Computed values

HSE06 on r2SCAN+rVV10 geometries gives a freestanding HfO₂ membrane with (100) faces and 6 cation layers, derived from the polar oIII polymorph (Pca2_1) (polar c axis, +1.5% in-plane biaxial strain, unpassivated) (remark: not checked against measurements; it may have no barrier to the lower form; only metastable) a γ_surf (mean of both faces, relative to the equally strained crystal) of 1.52 J/m², a ΔE vs. unstrained bulk m-phase (P21/c) of 502.4 meV per cation and a size of the vacuum-level shift from one face to the other of 0.00 eV.
LAK ΔSCF on r2SCAN geometries gives a Hf atom (bonded to 7 O at 2.01 to 2.24 Å; 3.2 Å into the monoclinic HfO2(010) from the electrode's outer plane) in a stack of monoclinic HfO₂(010) sandwiched between Mo(110) electrodes with 5.6 additional O atoms/nm² (remark: atoms' shifts narrowly missed their lab check; one small model of the interface; the oxide's binding energies are probably too high) an E_B^F(Hf 4f, solid) − E_B^V(Hf 4f, HfF₄ gas) of -8.52 eV.
LAK on r2SCAN geometries gives an O atom (bonded to 1 In and 2 Ga at 1.88 to 2.06 Å) in amorphous In-Ga oxide (In:Ga = 1:2) (defect-free, quenched sample 1) (remark: such values missed their lab check; a learned potential made the glass) a ¹⁷O C_Q of 3.94 MHz.
scalar-relativistic r2SCAN gives an isolated pair of neutral Al and Ar atoms (lowest electronic state found, positive if the Ar end is positive) a dipole moment at a separation of 2.6 Å of 1.79 D, a dipole moment at a separation of 2.8 Å of 1.27 D, a dipole moment at a separation of 3 Å of 0.88 D and a dipole moment at a separation of 3.25 Å of 0.55 D.
PBE0-D3(BJ)//ωB97X-D3(BJ) gives the gas-phase dissociation Ge(O)Me → GeMe + O (remark: not checked against measurements) a BDE(0 K) of 4.56 eV.
PBEsol predicts that wurtzite AlN doped with 33.3% Sc on the cation sites, with the dopants aligned in continuous columns along the c axis (Al₃₂Sc₁₆N₄₈ supercell, zero stress) (remark: the same calculation in r2SCAN+rVV10 missed its lab check) has an ε_∞,⊥ of 5.42 and an out-of-plane optical dielectric constant (parallel to c) of 5.67.
LAK on r2SCAN geometries predicts that an O atom (bonded to 2 Ga and 1 Zn; 3.85 Å from the defect) at an O vacancy holding one H (charge +1; as H on metal; the missing O was bonded to 1 In, 1 Ga and 1 Zn; nearest metals Zn at 1.9 Å, In at 2.1 Å, Ga at 2.7 Å, Zn at 3.4 Å and Zn at 3.4 Å) in low-density amorphous InGaZnO₄ (5.53 g/cm³) (remark: such values missed their lab check; a learned potential made the glass; includes a lasting rearrangement of the glass) has a ¹⁷O C_Q of 4.88 MHz.
RPBE ΔSCF on r2SCAN+rVV10 geometries predicts that a C atom (in C6H18N3Si; bonded to 3 H and N; C-N 1.48 Å; one of 5 alike) of reacted SiH(NMe2)3 (split into C6H18N3Si (on Ir) and H (on Ir)) on pristine Ir(111) (areal coverage of 0.98 per square nanometer) (remark: not checked against measurements; other products may be lower) has a chemical shift ΔE_b of the C 1s core level, vacuum-referenced by adding the adsorbate-free surface's work function, relative to C bound to 3 H and N in an isolated HSi(NMe2)3 molecule of -0.32 eV.
LAK on r2SCAN geometries gives an In atom (neighbours O at 2.06, 2.18, 2.21, 2.34 and 2.52 Å; H at 1.76 Å; nearest metal Ga at 3.25 Å; 1.76 Å from the defect) at interstitial H (charge -1; as H on metal; nearest metals In at 1.8 Å, In at 2.2 Å, Ga at 2.3 Å, In at 2.6 Å and Ga at 3.5 Å) in amorphous indium-gallium oxide (2:1 In:Ga) (remark: such values missed their lab check, which had only other elements; a learned potential made the glass; usually not the lowest form at this charge; the sign means little, as η is near 1) a ¹¹⁵In C_Q of -386 MHz and an asymmetry parameter η of the electric field gradient tensor of 0.96.
optB88-vdW//rev-vdW-DF2 gives the reaction Al(CH3CH(CH2)CH3)(dmap)* → Al(dmap)* + CH3CH(CH2)CH3* on Al-terminated θ-CuAl2(001) (dmap: 1-dimethylamino-2-propoxide) (remark: this method puts whole depositions too far uphill) a reaction energy at infinite separation of the adsorbed species of 0.39 eV.
ωB97M-V/SMD//B3LYP-D4 with no outer waters predicts that the aqueous half-reaction [Sn(C2O4)(OH)2(H2O)2] + 2 H⁺ + 2 e⁻ ⇌ [Sn(C2O4)(H2O)2] + 2 H2O (ligand, in any protonation state: oxalate) (remark: this method missed its lab check; the method's mean absolute error on like measurements is 0.49 V) has an E° vs SHE of 0.42 V.
r²SCAN gives m-ZrO₂ (space group P21/c) with substitutional Gd at 6.25% and Ti at 3.12% of cation sites plus charge-compensating vacancies at 1.56% of O sites (fully relaxed Zr₂₉Gd₂TiO₆₃ supercell, one special quasi-random structure) (remark: not checked against measurements) a tr(ε_∞)/3 of 4.81.